r2SCAN+rVV10 run on melt-quenched amorphous In2O3-SiO2-SnO2-ZnO (molar ratio 50.4:22.6:15:12) (remark: a learned potential made the glass; this method failed its lab check; its conductivities tend to be low) finished: thermal conductivity at 300 K from Allen-Feldman theory = 0.713 W/mK, 300 K thermal diffusivity = 0.294 mm²/s
r2SCAN meta-GGA run on a-Fe82B13Nb5 (remark: a learned potential made the glass; some cells are partly ordered) finished: harmonic phonon specific heat at 500 K = 0.459 J/(g K), harmonic phonon specific heat at 600 K = 0.465 J/(g K)
r2SCAN with HSE06's shift run on melt-quenched amorphous HfO2-Al2O3-SiO2 (molar ratio 73:12.4:14.6) (remark: a learned potential made the glass) finished: calculated Eg (Tauc) = 5.715 eV, refractive index at a wavelength of 633 nm = 1.943
HSE06 hybrid DFT run on melt-quenched amorphous Si0.54Mg0.4Ti0.06O1.07N0.36 (remark: a learned potential made the glass) finished: calculated band gap (tail states included) = 3.760 eV